Relaxed structures from a DFT study of Re at the coincidence interface of Mo(110) with two sheets of graphene

They can include metastable forms and reference structures, such as a clean host or a free molecule. Learned potentials proposed many of the starting structures, and made any amorphous part.

A periodic cell (C88Mo95Re), relaxed in r2SCAN+rVV10 with the first 60 atoms held:
184
Lattice="1.8149 10.2666 0 -9.9819 5.1333 0 1.5356 -0.8638 19.158" pbc="T T T"
C -5.473 10.73 13.515
C -4.086 11.024 13.556
C -4.894 8.398 13.664
C -3.52 8.694 13.7
C -5.863 9.403 13.68
C -3.122 10.023 13.72
C -6.438 11.729 13.681
C -6.036 13.057 13.738
C -4.665 13.352 13.743
C -3.699 12.345 13.768
C -5.284 7.086 13.942
C -6.088 4.4 14.004
C 2.191 6.304 14.019
C -2.564 7.698 13.98
C -7.204 9.109 14.049
C -6.99 14.052 14.034
C -4.173 2.376 14.132
C -4.732 4.732 14.127
C -8.411 5.111 14.133
C -7.046 5.419 14.098
C -4.325 6.07 14.054
C -2.96 6.374 14.087
C -6.639 6.76 14.107
C -1.772 10.313 14.091
C 1.794 4.966 14.169
C 1.209 7.289 14.19
C -7.604 7.77 14.231
C -1.184 7.99 14.183
C 1.611 8.627 14.218
C -0.783 9.33 14.216
C 0.599 0.989 14.321
C -1.795 1.696 14.327
C 0.995 2.318 14.279
C -3.769 3.719 14.279
C -2.386 4.034 14.284
C 0.403 4.657 14.289
C -1.989 5.363 14.285
C -0.193 6.996 14.263
C 0.618 9.624 14.3
C -1.373 11.651 14.26
C -0.797 0.695 14.408
C -1.396 3.029 14.396
C 0.005 3.324 14.389
C -0.593 5.658 14.356
Mo -6.158 7.075 16.447
Mo 1.085 1.962 16.542
Mo -7.962 4.524 16.469
Mo -5.227 4.489 16.457
Mo -2.489 4.467 16.54
Mo -3.43 7.044 16.461
Mo 2.043 7.047 16.482
Mo -0.707 7.073 16.534
Mo -7.042 9.609 16.457
Mo -4.327 9.641 16.536
Mo -1.64 9.649 16.503
Mo 1.114 9.608 16.546
Mo -5.235 12.199 16.531
Mo -2.529 12.222 16.48
Mo -1.604 1.899 16.568
Mo 0.206 4.518 16.552
Mo -0.413 2.795 1.744
Mo -9.494 5.361 1.735
Mo -6.781 5.371 1.731
Mo -4.059 5.373 1.747
Mo -7.68 7.931 1.73
Mo -4.965 7.938 1.736
Mo -2.23 7.927 1.749
Mo 0.489 7.932 1.745
Mo -8.584 10.499 1.741
Mo -5.869 10.501 1.729
Mo -3.143 10.494 1.744
Mo -0.422 10.499 1.748
Mo -6.774 13.066 1.732
Mo -4.056 13.068 1.738
Mo -3.145 2.801 1.753
Mo -1.319 5.363 1.753
Mo -1.324 1.519 3.975
Mo -7.68 4.087 3.959
Mo -4.961 4.092 3.961
Mo -2.229 4.084 3.976
Mo 0.491 4.08 3.976
Mo -3.137 6.647 3.972
Mo -8.59 6.651 3.962
Mo -5.877 6.66 3.964
Mo -0.416 6.652 3.98
Mo -6.781 9.217 3.959
Mo -4.045 9.214 3.96
Mo -1.319 9.213 3.974
Mo 1.395 9.224 3.968
Mo -7.686 11.789 3.966
Mo -4.958 11.783 3.953
Mo -2.23 11.786 3.965
Mo -5.873 10.497 6.139
Mo 0.501 0.237 6.204
Mo -3.141 2.821 6.196
Mo -0.418 2.789 6.216
Mo -6.78 5.373 6.181
Mo -4.057 5.378 6.187
Mo -1.337 5.367 6.226
Mo 1.372 5.362 6.196
Re -7.705 7.922 6.19
Mo -4.956 7.935 6.152
Mo -2.223 7.929 6.216
Mo 0.492 7.951 6.229
Mo -3.119 10.511 6.173
Mo -0.398 10.509 6.209
Mo -6.777 13.074 6.162
Mo -4.033 13.078 6.172
Mo -1.33 1.523 8.321
Mo -7.686 4.117 8.341
Mo -2.226 4.077 8.332
Mo -5.878 6.653 8.31
Mo -6.766 9.203 8.302
Mo -4.077 9.255 8.307
Mo -7.649 11.761 8.333
Mo -4.957 11.826 8.292
Mo -4.935 4.08 8.352
Mo 0.492 4.109 8.406
Mo -0.405 6.644 8.424
Mo -8.608 6.676 8.399
Mo -3.143 6.674 8.394
Mo -1.342 9.232 8.397
Mo 1.385 9.199 8.398
Mo -2.213 11.768 8.375
C -6.503 10.404 10.447
C -5.099 10.697 10.436
C -5.904 8.069 10.458
C -4.505 8.366 10.522
C -6.902 9.07 10.544
C -4.106 9.692 10.539
C -2.716 10.01 10.544
C -4.699 12.029 10.521
C -5.698 13.032 10.486
C -7.114 4.102 10.59
C -5.71 4.395 10.63
C -5.308 5.735 10.614
C 1.113 5.957 10.63
C -6.305 6.731 10.569
C -7.489 11.41 10.588
C -3.303 12.339 10.604
C -7.093 12.742 10.582
C -8.102 5.097 10.741
C -7.703 6.435 10.709
C -3.528 7.354 10.689
C -2.157 7.659 10.72
C -8.292 8.757 10.68
C -1.749 9.001 10.704
C -2.313 11.351 10.722
C -4.721 3.411 10.765
C 0.71 4.617 10.799
C -3.92 6.028 10.779
C 0.155 6.973 10.761
C 0.563 8.31 10.843
C 1.926 8.618 10.824
C 1.296 2.288 10.877
C -1.203 6.641 10.867
C -0.396 9.328 10.907
C 2.326 9.938 10.983
C -3.367 3.703 11.115
C -2.967 5.031 11.09
C -1.598 5.33 11.147
C -0.975 11.645 11.12
C -0.048 1.997 11.248
C -0.63 4.323 11.167
C -0.009 10.639 11.191
C -0.445 0.664 11.251
C -2.406 2.704 11.314
C -1.019 3 11.366
Mo -6.163 3.217 18.648
Mo -7.049 5.78 18.642
Mo -4.331 5.792 18.639
Mo -5.223 8.354 18.642
Mo 0.213 0.65 18.71
Mo -3.447 3.213 18.682
Mo -0.7 3.219 18.723
Mo 2.048 3.226 18.675
Mo -1.608 5.785 18.703
Mo 1.134 5.792 18.678
Mo -2.511 8.339 18.672
Mo 0.206 8.346 18.684
Mo 2.923 8.355 18.674
Mo -6.143 10.931 18.652
Mo -3.434 10.904 18.665
Mo -0.722 10.905 18.69

A periodic cell (C88Mo95Re), relaxed in r2SCAN+rVV10 with the first 60 atoms held:
184
Lattice="1.8149 10.2666 0 -9.9819 5.1333 0 1.5356 -0.8638 19.158" pbc="T T T"
C -5.473 10.73 13.515
C -4.086 11.024 13.556
C -4.894 8.398 13.664
C -3.52 8.694 13.7
C -5.863 9.403 13.68
C -3.122 10.023 13.72
C -6.438 11.729 13.681
C -6.036 13.057 13.738
C -4.665 13.352 13.743
C -3.699 12.345 13.768
C -5.284 7.086 13.942
C -6.088 4.4 14.004
C 2.191 6.304 14.019
C -2.564 7.698 13.98
C -7.204 9.109 14.049
C -6.99 14.052 14.034
C -4.173 2.376 14.132
C -4.732 4.732 14.127
C -8.411 5.111 14.133
C -7.046 5.419 14.098
C -4.325 6.07 14.054
C -2.96 6.374 14.087
C -6.639 6.76 14.107
C -1.772 10.313 14.091
C 1.794 4.966 14.169
C 1.209 7.289 14.19
C -7.604 7.77 14.231
C -1.184 7.99 14.183
C 1.611 8.627 14.218
C -0.783 9.33 14.216
C 0.599 0.989 14.321
C -1.795 1.696 14.327
C 0.995 2.318 14.279
C -3.769 3.719 14.279
C -2.386 4.034 14.284
C 0.403 4.657 14.289
C -1.989 5.363 14.285
C -0.193 6.996 14.263
C 0.618 9.624 14.3
C -1.373 11.651 14.26
C -0.797 0.695 14.408
C -1.396 3.029 14.396
C 0.005 3.324 14.389
C -0.593 5.658 14.356
Mo -6.158 7.075 16.447
Mo 1.085 1.962 16.542
Mo -7.962 4.524 16.469
Mo -5.227 4.489 16.457
Mo -2.489 4.467 16.54
Mo -3.43 7.044 16.461
Mo 2.043 7.047 16.482
Mo -0.707 7.073 16.534
Mo -7.042 9.609 16.457
Mo -4.327 9.641 16.536
Mo -1.64 9.649 16.503
Mo 1.114 9.608 16.546
Mo -5.235 12.199 16.531
Mo -2.529 12.222 16.48
Mo -1.604 1.899 16.568
Mo 0.206 4.518 16.552
Mo -0.414 2.795 1.743
Mo -9.493 5.362 1.74
Mo -6.779 5.373 1.727
Mo -4.058 5.373 1.742
Mo -1.322 5.367 1.748
Mo -7.681 7.931 1.729
Mo -4.964 7.94 1.736
Mo -2.232 7.929 1.749
Mo 0.49 7.933 1.745
Mo -8.588 10.499 1.736
Mo -5.872 10.501 1.734
Mo -3.146 10.498 1.748
Mo -6.775 13.067 1.734
Mo -4.058 13.068 1.739
Mo -3.146 2.801 1.753
Mo -0.421 10.497 1.753
Mo -1.323 1.519 3.977
Mo -7.681 4.087 3.959
Mo -4.961 4.093 3.96
Mo -2.232 4.088 3.973
Mo 0.486 4.088 3.968
Mo -3.138 6.647 3.969
Mo -8.59 6.651 3.965
Mo -5.874 6.656 3.957
Mo -0.418 6.654 3.978
Mo -6.781 9.221 3.959
Mo -4.048 9.217 3.961
Mo -1.319 9.213 3.976
Mo 1.399 9.218 3.978
Mo -7.686 11.792 3.967
Mo -4.962 11.792 3.96
Mo -2.233 11.789 3.968
Mo -5.87 10.506 6.138
Mo 0.493 0.226 6.205
Mo -3.13 2.823 6.197
Mo -0.424 2.8 6.212
Mo -6.785 5.364 6.186
Mo -4.059 5.378 6.186
Mo -1.338 5.37 6.226
Mo 1.375 5.375 6.197
Mo -7.706 7.927 6.188
Mo -4.959 7.928 6.153
Mo -2.237 7.931 6.213
Mo 0.491 7.944 6.23
Mo -3.121 10.516 6.172
Mo -0.401 10.509 6.207
Re -6.776 13.073 6.165
Mo -4.035 13.089 6.174
Mo -1.33 1.519 8.322
Mo -7.692 4.124 8.344
Mo -2.23 4.083 8.338
Mo -5.872 6.649 8.322
Mo -6.765 9.205 8.307
Mo -4.081 9.262 8.303
Mo -7.653 11.764 8.332
Mo -4.969 11.838 8.283
Mo -4.932 4.08 8.354
Mo 0.484 4.113 8.415
Mo -0.41 6.65 8.423
Mo -8.612 6.676 8.399
Mo -3.144 6.678 8.396
Mo -1.343 9.231 8.391
Mo 1.385 9.192 8.386
Mo -2.216 11.772 8.37
C -6.494 10.395 10.449
C -5.09 10.689 10.424
C -5.895 8.061 10.465
C -4.495 8.357 10.52
C -4.097 9.684 10.531
C -2.707 10.002 10.531
C -4.69 12.021 10.512
C -5.689 13.024 10.487
C -7.104 4.094 10.591
C -5.7 4.388 10.644
C -5.3 5.728 10.637
C 1.123 5.949 10.63
C -6.295 6.723 10.584
C -6.892 9.062 10.553
C -7.479 11.402 10.589
C -3.294 12.332 10.602
C -7.083 12.733 10.587
C -8.093 5.089 10.745
C -7.693 6.428 10.719
C -3.519 7.346 10.692
C -2.148 7.651 10.713
C -8.281 8.749 10.686
C -1.739 8.994 10.692
C -2.304 11.344 10.714
C -4.712 3.403 10.771
C 0.72 4.609 10.801
C -3.913 6.021 10.794
C 0.164 6.966 10.76
C 0.573 8.302 10.843
C 1.935 8.609 10.827
C 1.308 2.28 10.885
C -1.193 6.633 10.864
C -0.386 9.32 10.897
C 2.336 9.929 10.989
C -3.358 3.695 11.119
C -2.958 5.024 11.096
C -1.588 5.322 11.144
C -0.966 11.637 11.113
C -0.436 0.656 11.249
C -0.038 1.989 11.25
C -0.621 4.315 11.165
C 0.001 10.632 11.183
C -2.397 2.695 11.313
C -1.009 2.992 11.366
Mo -6.164 3.217 18.649
Mo -7.05 5.781 18.642
Mo -4.332 5.792 18.639
Mo -5.223 8.355 18.642
Mo 0.213 0.649 18.711
Mo -3.447 3.212 18.681
Mo -0.699 3.219 18.722
Mo 2.047 3.227 18.675
Mo -1.609 5.787 18.702
Mo 1.133 5.794 18.677
Mo -2.512 8.34 18.673
Mo 0.205 8.347 18.685
Mo 2.923 8.356 18.675
Mo -6.143 10.931 18.653
Mo -3.434 10.905 18.665
Mo -0.722 10.904 18.691

A periodic cell (C88Mo95Re), relaxed in r2SCAN+rVV10 with the first 60 atoms held:
184
Lattice="1.8149 10.2666 0 -9.9819 5.1333 0 1.5356 -0.8638 19.158" pbc="T T T"
C -5.473 10.73 13.515
C -4.086 11.024 13.556
C -4.894 8.398 13.664
C -3.52 8.694 13.7
C -5.863 9.403 13.68
C -3.122 10.023 13.72
C -6.438 11.729 13.681
C -6.036 13.057 13.738
C -4.665 13.352 13.743
C -3.699 12.345 13.768
C -5.284 7.086 13.942
C -6.088 4.4 14.004
C 2.191 6.304 14.019
C -2.564 7.698 13.98
C -7.204 9.109 14.049
C -6.99 14.052 14.034
C -4.173 2.376 14.132
C -4.732 4.732 14.127
C -8.411 5.111 14.133
C -7.046 5.419 14.098
C -4.325 6.07 14.054
C -2.96 6.374 14.087
C -6.639 6.76 14.107
C -1.772 10.313 14.091
C 1.794 4.966 14.169
C 1.209 7.289 14.19
C -7.604 7.77 14.231
C -1.184 7.99 14.183
C 1.611 8.627 14.218
C -0.783 9.33 14.216
C 0.599 0.989 14.321
C -1.795 1.696 14.327
C 0.995 2.318 14.279
C -3.769 3.719 14.279
C -2.386 4.034 14.284
C 0.403 4.657 14.289
C -1.989 5.363 14.285
C -0.193 6.996 14.263
C 0.618 9.624 14.3
C -1.373 11.651 14.26
C -0.797 0.695 14.408
C -1.396 3.029 14.396
C 0.005 3.324 14.389
C -0.593 5.658 14.356
Mo -6.158 7.075 16.447
Mo 1.085 1.962 16.542
Mo -7.962 4.524 16.469
Mo -5.227 4.489 16.457
Mo -2.489 4.467 16.54
Mo -3.43 7.044 16.461
Mo 2.043 7.047 16.482
Mo -0.707 7.073 16.534
Mo -7.042 9.609 16.457
Mo -4.327 9.641 16.536
Mo -1.64 9.649 16.503
Mo 1.114 9.608 16.546
Mo -5.235 12.199 16.531
Mo -2.529 12.222 16.48
Mo -1.604 1.899 16.568
Mo 0.206 4.518 16.552
Mo -0.414 2.793 1.744
Mo -9.492 5.358 1.743
Mo -6.78 5.369 1.73
Mo -4.057 5.371 1.739
Mo -1.322 5.364 1.748
Mo -7.681 7.928 1.73
Mo -4.964 7.936 1.734
Mo -2.231 7.926 1.748
Mo 0.489 7.931 1.745
Mo -8.586 10.498 1.738
Mo -5.872 10.496 1.729
Mo -3.144 10.493 1.745
Mo -6.773 13.063 1.734
Mo -4.057 13.065 1.738
Mo -3.146 2.799 1.752
Mo -0.425 10.499 1.752
Mo -1.327 1.516 3.977
Mo -7.674 4.079 3.966
Mo -4.96 4.089 3.957
Mo -2.233 4.081 3.974
Mo 0.484 4.082 3.968
Mo -8.588 6.646 3.965
Mo -3.139 6.641 3.969
Mo -0.42 6.648 3.977
Mo -5.872 6.653 3.957
Mo -6.779 9.218 3.958
Mo -4.045 9.212 3.959
Mo -1.323 9.21 3.976
Mo 1.393 9.218 3.971
Mo -7.686 11.787 3.967
Mo -4.955 11.784 3.954
Mo -2.237 11.788 3.972
Mo -5.862 10.509 6.139
Mo 0.494 0.222 6.204
Mo -3.141 2.818 6.2
Mo -0.419 2.785 6.211
Mo -6.779 5.364 6.182
Mo -4.063 5.365 6.185
Mo -1.342 5.359 6.225
Mo 1.373 5.362 6.197
Mo -7.704 7.93 6.186
Mo -4.956 7.93 6.152
Mo -2.231 7.915 6.213
Mo 0.485 7.935 6.23
Mo -3.118 10.512 6.172
Mo -0.403 10.501 6.208
Mo -6.775 13.07 6.162
Re -4.032 13.084 6.176
Mo -1.332 1.514 8.318
Mo -7.682 4.107 8.336
Mo -2.228 4.07 8.335
Mo -5.868 6.641 8.319
Mo -6.76 9.197 8.307
Mo -4.076 9.253 8.305
Mo -7.648 11.756 8.336
Mo -4.953 11.823 8.288
Mo -4.936 4.074 8.355
Mo 0.482 4.104 8.416
Mo -0.413 6.634 8.427
Mo -8.609 6.668 8.395
Mo -3.148 6.665 8.392
Mo -1.345 9.221 8.393
Mo 1.38 9.187 8.395
Mo -2.219 11.764 8.365
C -5.08 10.655 10.429
C -5.886 8.028 10.463
C -4.486 8.323 10.517
C -4.087 9.651 10.535
C -2.697 9.969 10.538
C -6.484 10.362 10.456
C -4.68 11.988 10.513
C -5.679 12.991 10.484
C -7.095 4.062 10.585
C -5.69 4.354 10.634
C -5.289 5.694 10.624
C 1.133 5.917 10.637
C -6.285 6.69 10.577
C -6.883 9.029 10.552
C -7.469 11.369 10.594
C -3.283 12.298 10.601
C -7.074 12.7 10.589
C -8.083 5.055 10.74
C -7.683 6.394 10.71
C -3.509 7.312 10.687
C -2.138 7.618 10.71
C -8.272 8.716 10.681
C -1.73 8.961 10.697
C -2.293 11.311 10.717
C -4.7 3.369 10.764
C 0.73 4.577 10.8
C -3.902 5.987 10.786
C 0.174 6.934 10.764
C 1.945 8.576 10.83
C 1.317 2.247 10.876
C -1.183 6.601 10.864
C 0.583 8.27 10.851
C -0.377 9.287 10.907
C 2.346 9.896 10.987
C -3.348 3.662 11.118
C -2.947 4.99 11.092
C -1.579 5.289 11.142
C -0.956 11.603 11.121
C -0.028 1.956 11.245
C -0.612 4.282 11.161
C 0.01 10.598 11.193
C -0.425 0.623 11.251
C -2.387 2.662 11.314
C -0.999 2.958 11.364
Mo -6.164 3.216 18.649
Mo -7.05 5.779 18.643
Mo -4.332 5.791 18.638
Mo -5.224 8.353 18.643
Mo 0.213 0.648 18.712
Mo -3.447 3.211 18.681
Mo -0.699 3.217 18.721
Mo 2.048 3.225 18.675
Mo -1.609 5.785 18.702
Mo 1.134 5.792 18.678
Mo -2.512 8.338 18.672
Mo 0.206 8.345 18.685
Mo 2.923 8.355 18.675
Mo -6.143 10.93 18.652
Mo -3.434 10.903 18.664
Mo -0.723 10.903 18.69

A periodic cell (C88Mo95Re), relaxed in r2SCAN+rVV10 with the first 60 atoms held:
184
Lattice="1.8149 10.2666 0 -9.9819 5.1333 0 1.5356 -0.8638 19.158" pbc="T T T"
C -5.473 10.73 13.515
C -4.086 11.024 13.556
C -4.894 8.398 13.664
C -3.52 8.694 13.7
C -5.863 9.403 13.68
C -3.122 10.023 13.72
C -6.438 11.729 13.681
C -6.036 13.057 13.738
C -4.665 13.352 13.743
C -3.699 12.345 13.768
C -5.284 7.086 13.942
C -6.088 4.4 14.004
C 2.191 6.304 14.019
C -2.564 7.698 13.98
C -7.204 9.109 14.049
C -6.99 14.052 14.034
C -4.173 2.376 14.132
C -4.732 4.732 14.127
C -8.411 5.111 14.133
C -7.046 5.419 14.098
C -4.325 6.07 14.054
C -2.96 6.374 14.087
C -6.639 6.76 14.107
C -1.772 10.313 14.091
C 1.794 4.966 14.169
C 1.209 7.289 14.19
C -7.604 7.77 14.231
C -1.184 7.99 14.183
C 1.611 8.627 14.218
C -0.783 9.33 14.216
C 0.599 0.989 14.321
C -1.795 1.696 14.327
C 0.995 2.318 14.279
C -3.769 3.719 14.279
C -2.386 4.034 14.284
C 0.403 4.657 14.289
C -1.989 5.363 14.285
C -0.193 6.996 14.263
C 0.618 9.624 14.3
C -1.373 11.651 14.26
C -0.797 0.695 14.408
C -1.396 3.029 14.396
C 0.005 3.324 14.389
C -0.593 5.658 14.356
Mo -6.158 7.075 16.447
Mo 1.085 1.962 16.542
Mo -7.962 4.524 16.469
Mo -5.227 4.489 16.457
Mo -2.489 4.467 16.54
Mo -3.43 7.044 16.461
Mo 2.043 7.047 16.482
Mo -0.707 7.073 16.534
Mo -7.042 9.609 16.457
Mo -4.327 9.641 16.536
Mo -1.64 9.649 16.503
Mo 1.114 9.608 16.546
Mo -5.235 12.199 16.531
Mo -2.529 12.222 16.48
Mo -1.604 1.899 16.568
Mo 0.206 4.518 16.552
Mo -0.413 2.795 1.739
Mo -9.49 5.364 1.738
Mo -6.778 5.374 1.731
Mo -4.055 5.373 1.744
Mo -1.318 5.366 1.75
Mo -7.679 7.933 1.73
Mo -4.963 7.941 1.739
Mo 0.493 7.933 1.745
Mo -8.583 10.501 1.74
Mo -5.869 10.502 1.734
Mo -3.141 10.496 1.745
Mo -0.42 10.499 1.749
Mo -6.771 13.069 1.729
Mo -4.054 13.068 1.737
Mo -3.143 2.802 1.751
Mo -2.226 7.926 1.752
Mo -1.32 1.523 3.974
Mo -7.678 4.086 3.959
Mo -4.955 4.093 3.959
Mo -2.225 4.088 3.973
Mo 0.49 4.088 3.967
Mo -3.132 6.649 3.972
Mo -8.587 6.654 3.964
Mo -5.87 6.66 3.958
Mo -0.409 6.65 3.985
Mo -6.782 9.224 3.964
Mo -4.041 9.217 3.961
Mo -1.312 9.214 3.976
Mo 1.398 9.223 3.969
Mo -7.684 11.791 3.967
Mo -4.953 11.787 3.954
Mo -2.226 11.79 3.965
Mo -5.864 10.507 6.137
Mo 0.498 0.229 6.203
Mo -3.129 2.827 6.198
Mo -0.414 2.802 6.214
Mo -6.775 5.365 6.183
Mo -4.058 5.38 6.185
Mo -1.33 5.369 6.225
Re 1.373 5.366 6.198
Mo -7.701 7.929 6.184
Mo -4.952 7.937 6.153
Mo -2.221 7.931 6.215
Mo 0.498 7.943 6.23
Mo -3.105 10.517 6.171
Mo -0.393 10.518 6.207
Mo -6.778 13.069 6.163
Mo -4.03 13.087 6.173
Mo -1.322 1.526 8.319
Mo -7.685 4.115 8.345
Mo -2.222 4.087 8.334
Mo -5.865 6.649 8.319
Mo -6.767 9.206 8.297
Mo -4.071 9.263 8.3
Mo -7.64 11.761 8.33
Mo -4.95 11.828 8.291
Mo -4.927 4.082 8.358
Mo 0.494 4.111 8.415
Mo -0.392 6.637 8.413
Mo -8.606 6.677 8.394
Mo -3.136 6.681 8.389
Mo -1.334 9.232 8.392
Mo 1.386 9.196 8.399
Mo -2.207 11.774 8.375
C -6.489 10.374 10.448
C -5.086 10.667 10.427
C -5.892 8.039 10.451
C -4.491 8.335 10.509
C -6.889 9.041 10.542
C -4.093 9.663 10.531
C -2.703 9.982 10.539
C -4.686 12 10.521
C -5.684 13.003 10.489
C -7.1 4.073 10.597
C -5.696 4.366 10.646
C -5.295 5.706 10.63
C 1.126 5.928 10.621
C -6.291 6.702 10.576
C -7.475 11.381 10.583
C -3.291 12.31 10.613
C -7.08 12.712 10.585
C -7.689 6.405 10.716
C 0.168 6.945 10.749
C -3.515 7.324 10.684
C -2.145 7.63 10.701
C -8.278 8.726 10.671
C -1.736 8.973 10.692
C -2.3 11.323 10.726
C -4.708 3.381 10.779
C 0.722 4.587 10.788
C -8.087 5.067 10.753
C -3.909 5.998 10.788
C -1.19 6.611 10.847
C 0.577 8.281 10.839
C 1.939 8.588 10.826
C 1.31 2.258 10.874
C -0.383 9.299 10.899
C 2.34 9.908 10.99
C -3.355 3.673 11.127
C -2.954 5.002 11.091
C -1.585 5.3 11.131
C -0.963 11.615 11.127
C -0.035 1.968 11.246
C -0.618 4.293 11.151
C 0.004 10.61 11.193
C -0.432 0.634 11.254
C -2.393 2.674 11.322
C -1.006 2.97 11.364
Mo -6.162 3.217 18.649
Mo -7.047 5.781 18.642
Mo -4.33 5.793 18.639
Mo -5.222 8.355 18.643
Mo 0.214 0.65 18.711
Mo -3.446 3.214 18.682
Mo -0.698 3.22 18.721
Mo 2.049 3.227 18.674
Mo -1.608 5.787 18.703
Mo 1.135 5.794 18.678
Mo -2.51 8.34 18.674
Mo 0.207 8.347 18.685
Mo 2.924 8.356 18.673
Mo -6.142 10.931 18.653
Mo -3.432 10.904 18.664
Mo -0.721 10.905 18.69

A periodic cell (C88Mo95Re), relaxed in r2SCAN+rVV10 with the first 60 atoms held:
184
Lattice="1.8149 10.2666 0 -9.9819 5.1333 0 1.5356 -0.8638 19.158" pbc="T T T"
C -5.473 10.73 13.515
C -4.086 11.024 13.556
C -4.894 8.398 13.664
C -3.52 8.694 13.7
C -5.863 9.403 13.68
C -3.122 10.023 13.72
C -6.438 11.729 13.681
C -6.036 13.057 13.738
C -4.665 13.352 13.743
C -3.699 12.345 13.768
C -5.284 7.086 13.942
C -6.088 4.4 14.004
C 2.191 6.304 14.019
C -2.564 7.698 13.98
C -7.204 9.109 14.049
C -6.99 14.052 14.034
C -4.173 2.376 14.132
C -4.732 4.732 14.127
C -8.411 5.111 14.133
C -7.046 5.419 14.098
C -4.325 6.07 14.054
C -2.96 6.374 14.087
C -6.639 6.76 14.107
C -1.772 10.313 14.091
C 1.794 4.966 14.169
C 1.209 7.289 14.19
C -7.604 7.77 14.231
C -1.184 7.99 14.183
C 1.611 8.627 14.218
C -0.783 9.33 14.216
C 0.599 0.989 14.321
C -1.795 1.696 14.327
C 0.995 2.318 14.279
C -3.769 3.719 14.279
C -2.386 4.034 14.284
C 0.403 4.657 14.289
C -1.989 5.363 14.285
C -0.193 6.996 14.263
C 0.618 9.624 14.3
C -1.373 11.651 14.26
C -0.797 0.695 14.408
C -1.396 3.029 14.396
C 0.005 3.324 14.389
C -0.593 5.658 14.356
Mo -6.158 7.075 16.447
Mo 1.085 1.962 16.542
Mo -7.962 4.524 16.469
Mo -5.227 4.489 16.457
Mo -2.489 4.467 16.54
Mo -3.43 7.044 16.461
Mo 2.043 7.047 16.482
Mo -0.707 7.073 16.534
Mo -7.042 9.609 16.457
Mo -4.327 9.641 16.536
Mo -1.64 9.649 16.503
Mo 1.114 9.608 16.546
Mo -5.235 12.199 16.531
Mo -2.529 12.222 16.48
Mo -1.604 1.899 16.568
Mo 0.206 4.518 16.552
Mo -0.411 2.797 1.742
Mo -9.489 5.365 1.735
Mo -6.777 5.372 1.73
Mo -4.054 5.373 1.743
Mo -1.321 5.366 1.745
Mo -7.677 7.933 1.73
Mo -4.961 7.939 1.735
Mo -2.227 7.928 1.749
Mo 0.492 7.934 1.745
Mo -8.585 10.502 1.74
Mo -5.87 10.503 1.736
Mo -3.138 10.494 1.748
Mo -0.418 10.5 1.75
Mo -6.772 13.068 1.734
Mo -4.053 13.068 1.739
Mo -3.143 2.801 1.752
Mo -1.32 1.52 3.975
Mo -7.676 4.087 3.96
Mo -4.954 4.095 3.959
Mo -2.224 4.09 3.972
Mo 0.489 4.088 3.968
Mo -8.588 6.65 3.964
Mo -5.867 6.658 3.957
Mo -3.132 6.65 3.97
Mo -0.414 6.656 3.979
Mo -6.778 9.221 3.958
Mo -4.039 9.216 3.962
Mo -1.309 9.212 3.982
Mo 1.396 9.223 3.969
Mo -7.688 11.795 3.972
Mo -4.952 11.789 3.955
Mo -2.223 11.789 3.968
Mo -5.863 10.508 6.138
Mo 0.494 0.221 6.204
Mo -3.127 2.834 6.197
Mo -0.418 2.792 6.212
Mo -6.773 5.372 6.184
Mo -4.049 5.383 6.186
Mo -1.328 5.378 6.225
Mo 1.373 5.367 6.192
Mo -7.7 7.919 6.186
Mo -4.957 7.937 6.153
Mo -2.221 7.931 6.216
Re 0.495 7.947 6.233
Mo -3.108 10.516 6.172
Mo -0.392 10.507 6.21
Mo -6.774 13.076 6.159
Mo -4.02 13.09 6.173
Mo -1.324 1.523 8.322
Mo -7.682 4.115 8.342
Mo -2.22 4.088 8.332
Mo -5.859 6.647 8.325
Mo -6.763 9.203 8.303
Mo -4.07 9.263 8.301
Mo -7.653 11.768 8.319
Mo -4.951 11.831 8.287
Mo -4.924 4.084 8.36
Mo 0.489 4.112 8.412
Mo -0.398 6.647 8.422
Mo -8.608 6.673 8.393
Mo -3.133 6.688 8.392
Mo -1.328 9.228 8.386
Mo 1.391 9.194 8.402
Mo -2.205 11.773 8.373
C -6.504 10.386 10.443
C -5.1 10.679 10.424
C -5.906 8.051 10.465
C -4.506 8.347 10.518
C -6.904 9.053 10.549
C -4.107 9.675 10.528
C -2.717 9.993 10.526
C -4.701 12.012 10.516
C -5.7 13.015 10.48
C -7.115 4.085 10.594
C -5.311 5.718 10.649
C 1.11 5.939 10.62
C -6.306 6.714 10.587
C -7.491 11.392 10.575
C -3.306 12.323 10.603
C -7.095 12.723 10.57
C -5.712 4.378 10.651
C -8.104 5.08 10.739
C -7.704 6.418 10.716
C 0.15 6.954 10.747
C -3.531 7.335 10.699
C -2.162 7.641 10.719
C -8.293 8.74 10.684
C -1.752 8.983 10.69
C -2.315 11.335 10.713
C -4.724 3.393 10.779
C 0.707 4.599 10.797
C -3.926 6.011 10.815
C 0.559 8.292 10.823
C 1.922 8.6 10.804
C 1.295 2.271 10.879
C -1.207 6.622 10.861
C -0.4 9.311 10.889
C 2.322 9.921 10.964
C -3.372 3.685 11.134
C -2.972 5.015 11.114
C -1.602 5.312 11.149
C -0.979 11.628 11.116
C -0.45 0.647 11.235
C -0.051 1.98 11.243
C -0.634 4.306 11.165
C -0.013 10.622 11.179
C -2.41 2.686 11.32
C -1.022 2.982 11.368
Mo -6.162 3.217 18.648
Mo -7.048 5.78 18.642
Mo -4.33 5.793 18.638
Mo -5.222 8.355 18.643
Mo 0.214 0.65 18.71
Mo -3.446 3.213 18.682
Mo -0.698 3.219 18.722
Mo 2.05 3.227 18.674
Mo -1.608 5.787 18.701
Mo 1.136 5.794 18.677
Mo -2.511 8.341 18.674
Mo 0.207 8.347 18.685
Mo 2.924 8.356 18.674
Mo -6.141 10.931 18.653
Mo -3.432 10.905 18.666
Mo -0.721 10.905 18.691
